{"compound": "Mo1 Nb1 W6", "space_group": "No. 123", "method": "PBEsol + SOC", "electrical resistivity along the a axis at room temperature [μΩ-cm]": 6.5, "c-axis resistivity at room temperature [μΩ-cm]": 6.6}
{"compound": "B33 ZrNi", "space_group": "No. 63", "method": "r2SCAN meta-GGA", "electrical resistivity along the a axis at room temperature [μΩ-cm]": 20, "ρ (I ∥ b) at room temperature [μΩ-cm]": 28, "c-axis resistivity at room temperature [μΩ-cm]": 29, "measured": "ZrNi (amorphous): resistivity 184 μΩ cm (metallic glass)"}
{"compound": "In1 Ni2 Y2", "space_group": "No. 65", "method": "r2SCAN meta-GGA", "electrical resistivity along the a axis at room temperature [μΩ-cm]": 12, "ρ (I ∥ b) at room temperature [μΩ-cm]": 43, "c-axis resistivity at room temperature [μΩ-cm]": 16}
{"compound": "B19 WIr", "method": "PBEsol + SOC", "electrical resistivity along the a axis at room temperature [μΩ-cm]": 14, "ρ (I ∥ b) at room temperature [μΩ-cm]": 12, "c-axis resistivity at room temperature [μΩ-cm]": 13}
{"compound": "La6 O2 Sn3", "space_group": "No. 139", "method": "r2SCAN meta-GGA", "electrical resistivity along the a axis at room temperature [μΩ-cm]": 61, "c-axis resistivity at room temperature [μΩ-cm]": 440}
{"compound": "Ba4 Pd1 Zn3", "space_group": "No. 25", "method": "r2SCAN meta-GGA", "electrical resistivity along the a axis at room temperature [μΩ-cm]": 92, "ρ (I ∥ b) at room temperature [μΩ-cm]": 100, "c-axis resistivity at room temperature [μΩ-cm]": 400}
{"compound": "Fe1 O6 Sb2", "space_group": "No. 136", "method": "DFT (PBEsol)", "electrical resistivity along the a axis at room temperature [μΩ-cm]": 37, "c-axis resistivity at room temperature [μΩ-cm]": 43}
{"compound": "Mo3 Ta1", "space_group": "No. 71", "method": "PBEsol + SOC", "electrical resistivity along the a axis at room temperature [μΩ-cm]": 4.5, "ρ (I ∥ b) at room temperature [μΩ-cm]": 4.3, "c-axis resistivity at room temperature [μΩ-cm]": 5.9}
{"compound": "dihafnium sulfide", "space_group": "No. 194", "method": "r2SCAN meta-GGA", "electrical resistivity along the a axis at room temperature [μΩ-cm]": 45, "c-axis resistivity at room temperature [μΩ-cm]": 42}
{"compound": "Al4 Ge2 Ir1 Y2", "space_group": "No. 139", "method": "PBEsol + SOC", "electrical resistivity along the a axis at room temperature [μΩ-cm]": 19, "c-axis resistivity at room temperature [μΩ-cm]": 69}
{"compound": "TiAl3-type TaGa3", "method": "r2SCAN meta-GGA", "electrical resistivity along the a axis at room temperature [μΩ-cm]": 26, "c-axis resistivity at room temperature [μΩ-cm]": 31}
{"compound": "Cu3 Ni1", "space_group": "No. 139", "method": "r2SCAN meta-GGA", "electrical resistivity along the a axis at room temperature [μΩ-cm]": 2.6, "c-axis resistivity at room temperature [μΩ-cm]": 2.1, "measured": "Cu0.75Ni0.25 (alloy, Fm-3m): resistivity 30.6 μΩ cm (polycrystal, 293 K, annealed, nominal composition)"}
{"compound": "Al2 C1 Ga1", "space_group": "No. 194", "method": "r2SCAN meta-GGA", "electrical resistivity along the a axis at room temperature [μΩ-cm]": 14, "c-axis resistivity at room temperature [μΩ-cm]": 61}
{"compound": "β-Sn", "space_group": "I41/amd", "method": "PBEsol + SOC", "electrical resistivity along the a axis at room temperature [μΩ-cm]": 9.0, "c-axis resistivity at room temperature [μΩ-cm]": 14, "measured": "resistivity 9.9 μΩ cm (β, single crystal, in the basal plane, 298 K), resistivity 13.3 μΩ cm (tetragonal, along c, 298 K)"}
{"compound": "Pd2 Pt5 Zr1", "space_group": "No. 139", "method": "r2SCAN meta-GGA", "electrical resistivity along the a axis at room temperature [μΩ-cm]": 21, "c-axis resistivity at room temperature [μΩ-cm]": 50}
{"compound": "Ca1 In1 Pd1", "space_group": "No. 62", "method": "r2SCAN meta-GGA", "electrical resistivity along the a axis at room temperature [μΩ-cm]": 22, "ρ (I ∥ b) at room temperature [μΩ-cm]": 13, "c-axis resistivity at room temperature [μΩ-cm]": 24}